Calculations on Cp adsorbates on CoSi2(111) with Si termination (in-plane cell area 1.49 nm²) with RPBE//rev-vdW-DF2 (remark: not checked against measurements; a forced packing, past saturation) yield an integral formation energy per adsorbate at 6.1 nm⁻², CH4(g)/H2(g) references of 8.27 eV.

With r2SCAN-D4//ωB97X-D3(BJ), we obtain for the electron-induced dipolar dissociation of gaseous SiCl(NH2)2 into SiCl(NH2)⁺ and NH2⁻ (remark: not checked against measurements) a thermochemical onset at 0 K of 10.80 eV.

Calculations on a phosphorus-on-sulfur substitution (P_S) in CdI2-type HfS2 with HSE06 (remark: not checked against measurements) yield a (-/0) level relative to the valence band maximum of 0.55 eV and a (-/0) level's depth below the conduction band minimum of 1.29 eV.

With r²SCAN, we obtain for a Zn atom (bonded to 4 O; 2.49 Å from the defect) at interstitial H (charge +1; as a hydroxyl; nearest metals Zn at 2.5 Å, Zn at 2.5 Å, Zn at 2.7 Å, Zn at 2.9 Å and Zn at 3.2 Å) in amorphous Ga-Zn-O with Ga:Zn = 1:2 (remark: such values missed their lab check; a learned potential made the glass; includes a lasting rearrangement of the glass) a ⁶⁷Zn quadrupole coupling C_Q (eQV_zz/h) of -30.6 MHz and an asymmetry parameter of the nuclear quadrupole interaction of 0.57.

Calculations on the reaction HfCp2Me2 → Hf(C5H5)2Me* + Me* (HfCp2Me2 = bis(cyclopentadienyl)dimethylhafnium) at a full inhibitor layer of pyridine (bound by pyridine → C5H4N* + ½ H2; 4.7 per nm²) on W(110) (clean surface) (lateral cell area 1.48 nm², under 10 Pa of gas) with transition-state theory on optB88-vdW//r2SCAN+rVV10 (remark: not checked against measurements; a higher saddle may lie on the way; the reference layer relaxed to a lower form; with estimated vibrations) yield a log10 of the site-normalised net rate (s⁻¹) at 150 °C, parallel reactions not considered of -31.3, a log10 of the site-normalised net rate (s⁻¹) at 250 °C, parallel reactions not considered of -26.0 and a log10 of the site-normalised net rate (s⁻¹) at 350 °C, parallel reactions not considered of -22.5.

Calculations on an O atom (bonded to 1 In, 1 Ga and 1 Zn; 3.74 Å from the defect) at interstitial H (charge +1; as a hydroxyl; nearest metals Zn at 2.6 Å, In at 2.6 Å, In at 2.7 Å, Zn at 2.9 Å and Zn at 3.1 Å) in low-density a-InGaZnO4 (ρ = 5.24 g/cm³) with r²SCAN (remark: such values missed their lab check; a learned potential made the glass) yield a ¹⁷O C_Q of 5.57 MHz and an asymmetry parameter of the nuclear quadrupole interaction of 0.68.

With LDA on r2SCAN+rVV10 geometries, we obtain for a free-standing (001) film of 6 cation layers cut from polar orthorhombic (Pca21) HfO2 (polar axis c, bare, faces named by its polarization as cut) (remark: not checked against measurements) an E(parent bulk) − E(monoclinic P21/c bulk) of 48.6 meV per cation.

Calculations on LiRuGa2 (Fm-3m) with RPBE (remark: not checked against measurements) yield an areal ballistic conductance for transport normal to the (001) plane of 0.847 ×10¹⁵ S/m², an areal ballistic conductance for transport normal to the (110) plane of 0.836 ×10¹⁵ S/m², an areal ballistic conductance for transport normal to the (111) plane of 0.830 ×10¹⁵ S/m² and a ⟨G/A⟩ in the ballistic limit, averaged over all plane normals of 0.840 ×10¹⁵ S/m².

Calculations on interstitial H at the coincidence interface of Si-terminated CoSi2(111) with N-terminated wurtzite AlN(000-1) (interfacial solute density of one atom per 1.10 nm², 9:13 surface cells in coincidence at 13.9°, AlN side strained by 0.7% and 0.7%) with RPBE (remark: not checked against measurements; an idealized interface, with no sites tried inside the AlN) yield an interstitial segregation energy from bulk CoSi2 at the lowest-energy segregation site (negative if exothermic) of -1.29 eV.

With r2SCAN+rVV10//rev-vdW-DF2, we obtain for the reaction AlH3I* + TaI4* → TaHI4* + AlH2I* on the Al-terminated Al3Ta(110) surface (remark: this method puts whole depositions too far uphill) a ΔE of reaction with adsorbates at infinite separation of -0.06 eV.

Calculations on atomic O adsorbed on α-cristobalite SiO2(101) with 4.9 Si-H per nm² (surface coverage 0.61 /nm²) with r2SCAN+rVV10 (remark: not checked against measurements; at best metastable, as a reacted form is lower in r2SCAN+rVV10; a bond of the surface opens) yield a binding energy to the surface (negative if bound) of -1.26 eV and an adsorption energy per half O2 molecule consumed, free O2 as reference of 1.57 eV.

Calculations on a Ga dangling bond (backed by three N) near the interface of Si3N4 on GaN(1-100) (0.7 Å into the GaN from interface 1, total charge 0, reaction: Ga• + H2 → Ga-H + H) with LC-ωPBE (remark: one path at one site in one model; the end was held apart, and is no minimum; not checked against measurements) yield an energy of the reaction-path end point relative to the neutral dangling bond and H2 at infinite separation of 1.54 eV.

With rev-vdW-DF2, we obtain for NHNH adsorbed on Rh(211) (remark: this method missed its lab check on binding energies) a Gibbs free energy change on adsorption (harmonic) at 200 °C and 10 Pa of -1.30 eV, a Gibbs free energy change on adsorption (harmonic) at 300 °C and 10 Pa of -1.02 eV and a Gibbs free energy change on adsorption (harmonic) at 400 °C and 10 Pa of -0.75 eV.

Calculations on a titanium-on-tantalum substitution (Ti_Ta) in B-Ta2O5 with DD-RSH-CAM (remark: less sure for a partly filled d or f shell; this method missed its lab check) yield a (2-/-) level relative to the valence band maximum of 4.61 eV and a (2-/-) level's depth below the conduction band minimum of 1.04 eV.

Calculations on Mo solute atom at the [001] symmetric tilt Σ5 (210) grain boundary in face-centred cubic Cu (0.86 nm² per solute atom) with RPBE (remark: the same calculation in r2SCAN missed its lab check) yield a minimum segregation energy over all sites, relative to a substitutional site in bulk Cu (negative if bound) of -0.20 eV.

Calculations on a freestanding (110)-oriented film of rocksalt MgO (Fm-3m, 10 cation layers thick) (cell: 2×2, cell area: 50 Å², NH3 uptake: 1 per face per cell) with r2SCAN+rVV10 (remark: not checked against measurements) yield a mean nearest-neighbor cation–anion distance in cation layer 1 from the surface (two-face average) of 2.030 Å, a mean nearest-neighbor cation–anion distance in cation layer 2 from the surface (two-face average) of 2.077 Å, a mean nearest-neighbor cation–anion distance in cation layer 3 from the surface (two-face average) of 2.095 Å, a mean nearest-neighbor cation–anion distance in cation layer 4 from the surface (two-face average) of 2.093 Å and a mean nearest-neighbor cation–anion distance in cation layer 5 from the surface (two-face average) of 2.094 Å.

With ωB97M(2)//PBE0-D3(BJ), we obtain for the gas-phase reaction W(C6H6)(CO)3 → W(CO)3 + C6H6 (remark: not checked against measurements) a bond dissociation energy at 298 K (as an enthalpy) of 359.4 kJ/mol.

With rev-vdW-DF2, we obtain for B2(ads) → 2 B(ads) on Mo(321) a B···B distance in the TS, breaking bond of 3.93 Å, a magnitude of the imaginary frequency at the transition state in the rigid-slab approximation of 177 cm^-1, a net Bader charge of the adsorbate at the transition state of -1.41 e and a ZPE difference between transition state and initial state of -0.04 eV.

With r²SCAN, we obtain for interstitially incorporated Al in amorphous ZrSiO4 (q = +3, ensemble mean over amorphous models, lowest-energy site in each) (remark: a learned potential made the glass) an Al Bader charge of 2.60 e and a total magnetization of 0 μB.

With r²SCAN, we obtain for Cl substituting for Co at the coincidence interface of Si-terminated CoSi2(111) with Ti(0001) (solute coverage 1 atom per 0.86 nm², 7:12 coincidence cell, 10.9° rotation, Ti strained -2.2% and -2.2%) (remark: not checked against measurements; an idealized interface, with no sites tried inside the Ti; the partner has distorted; the fracture surfaces are metastable; a lower, rearranged form isn't counted; the host has moments that may be an artifact; the interface was relaxed in a higher electronic state; the conductor would break within itself first) a fracture-surface segregation energy of a substitutional solute relative to bulk CoSi2, solute on the CoSi2 side (negative if bound) of -4.04 eV.

With RPBE//rev-vdW-DF2, we obtain for the reaction Al(hfac)I2* → Al(hfac)I* + I* on Al-terminated θ-CuAl2(001) (hfac: hexafluoroacetylacetonate) (remark: an adsorbate has partly split; an earlier saddle may be higher; the top lies below the separated reactants or products) an activation barrier relative to the adsorbed reactant of -0.10 eV.

With DD-RSH-CAM, we obtain for an yttrium-on-niobium substitution (Y_Nb) in ferroelectric LiNbO3 (remark: a further charge may be stable) a maximum stable charge state of 4 e and a lowest stable charge state of -2 e.

With r2SCAN+rVV10, we obtain for the band of the bend of SiH bonded to C and two Si (mixed with the C-Si stretch of SiH2 bonded to C and Si; skeletal bend at C bonded to four Si; the 2nd highest in wavenumber of 3 such; one mode per cell) at the reacting site after the step Si2H6(g) → Si2H5* + H* (at the two atoms of one dimer (bare Si and bare C)) on pristine Si(001)(2×1) (in-plane cell area of 2.4 nm²) (remark: the product may have lower forms) a harm. freq. of 723 cm^-1 and a harmonic freq. (deuterated, H → D) of 530 cm^-1.

With r2SCAN+rVV10, we obtain for the reaction N-H* + WF6 → N-WF5* + HF at a full inhibitor layer of acetic acid (bound by AcOH + NH2* → C2H3O2* + NH3; 4.3 per nm²), less one molecule per cell, on a-Si3N4 slab terminated by NH2 (4.3 nm⁻²) and NH (4.3 nm⁻²) (A = 1.16 nm² per cell) (remark: one patch of a glass that a learned potential made; the slab has a lower form) a Bader charge on the reacting H atom in the transition state of 0.64 e, a Bader charge on the reacting W atom in the transition state of 3.35 e and a Bader charge on the reacting F atom in the transition state of -0.71 e.